Calculated properties

- Hf4ZnInN2 [P-6m2, No. 187], substitutional Ni impurity at the Zn site (Ni_Zn), 1 in 4: r²SCAN DOS within ~0.4 eV of E_F 0.326 states/eV per atom
- Ta6WMo [I4/mmm, No. 139], neutral antisite Mo on the W sublattice (Mo_W), 32-atom cell: r²SCAN+SOC DOS within ~0.4 eV of E_F 1.060 states/eV per atom
- PtNiCu3 [Imm2, No. 44], (110) slab, 4.2 Å film: SevenNet-0 (machine-learned potential) surface formation energy 1.43 J m-2
- Mg4IrCu3 [P4/mmm], neutral Cu vacancy (site 1 of 3), 32-atom cell, from the pure elements: vdW-DF-cx (remark: doubtful: it includes the strain energy of another functional's geometry) energy of formation 0.62 eV
- 4Ha-tantalum diselenide, substitutional Pt impurity at the Ta site (Pt_Ta) (site 1 of 3), 1 in 16: r²SCAN+D3(BJ) (remark: doubtful: the cells may differ in a second way, such as a distortion that only some of them made, so their differences needn't come from the stated change) energy of substitution 1.93 eV
- InGa3N2As2 [Pm], neutral As vacancy (next to 4 Ga), 32-atom cell, from the pure elements: PBEsol energy of formation 0.76 eV
- ZrTi4Se10 [P-3m1, No. 164], neutral missing Se atom (v_Se) (site 3 of 5), 45-atom cell: BEEF-vdW DOS within ~0.4 eV of E_F 0.457 states/eV per atom
- RhSn4 [I41/acd], (001) surface, 11.6 Å film: vdW-DF3-opt2 DOS within ~0.2 eV of E_F 0.468 states/eV per atom
- YPt2Ge [P63/mmc, No. 194]: rev-vdW-DF2 DOS within ~0.4 eV of E_F 0.405 states/eV per atom
- HfTi5C3 [C2/m, No. 12]: HSEsol DOS within ~0.4 eV of E_F 0.431 states/eV per atom
- Nb7C3N4 [P-6m2]: HSE06 elastic constant C33 864.4 GPa, elastic constant C44 156.7 GPa, Poisson's ratio ν_H in the Hill approximation 0.244
- BiCrS3 [P-1, No. 2], substitutional Pb impurity at the Bi site (Pb_Bi), 1 in 6: TASK (remark: doubtful: the moment doesn't fit the electron count, so bands are partly filled on this k-mesh) total spin moment per cell 17.15 μB, maximum local spin moment 3.396 μB
- La2ScPd4Si3 [P-4m2, No. 115], neutral missing La atom (v_La), 30-atom cell, from the pure elements: r²SCAN+SOC (remark: doubtful: it includes the strain energy of another functional's geometry) energy of formation 3.85 eV
- Hf5N4 [R-3m, No. 166], substitutional Ta impurity at the Hf site (Ta_Hf) (site 1 of 3), 1 in 20: HSE03 (remark: doubtful: the average over energy may be far from the value at the Fermi level itself, and can even change the other way) DOS within ~0.4 eV of E_F 0.374 states/eV per atom
- Cu4BiP10 [R3m, No. 160]: PBEsol+D3(BJ) DOS within ~0.4 eV of E_F 0.158 states/eV per atom
- PtPdS4 [P21/c], neutral S vacancy (next to 2 Pd and 1 S), 24-atom cell: HSE06 (remark: doubtful) theoretical maximum gap around the Fermi energy 0.653 eV